Calculated properties

tetragonal LiAgMnF4 (space group P4122) / PBE+U / net magnetic moment μ: 0.7 μB/atom
trigonal Mo3ReS5Se3 (space group P3m1), (0001) plane strained biaxially by +1.6%, remaining dimensions unchanged / PBE / net magnetic moment μ: 0.0 μB/atom